First-principles data

| Formula | Space group | Case | Theory | Remark | Calculated direct gap E$_g$,dir [eV] | lab value |
|---|---|---|---|---|---|---|
| indium(III) fluoride | R$\bar{3}$c, rhombohedral | - | DFT (PBEsol) | doubtful: two programs disagree under PBEsol | 4.255 | band gap 8.2 eV |
| Mo2SSe3 | - | sheet | r2SCAN meta-GGA | - | 1.575 | - |
| 4H-zinc sulphide | - | - | HSE06 hybrid DFT | - | 3.194 | band gap 3.85 eV (4H) |
| BiAgO$_2$ | P4mm, tetragonal | - | HSE06 hybrid DFT | - | 1.356 | - |
| In2SeS | P-3m1 | +1% biaxial strain in the (0001) plane | HSE06@PBE | - | 1.079 | - |
| spinel Zn2SnO4 | Fd-3m | - | DFT (PBE) | - | 0.721 | - |
| Ti$_3$SrBa$_2$O$_9$ | Amm2, orthorhombic | - | DFT (PBEsol) | - | 2.240 | - |
| Si$_8$CGe$_7$ | C2, monoclinic | -0.75% (001) biaxial strain | DFT-LDA | - | 0.368 | - |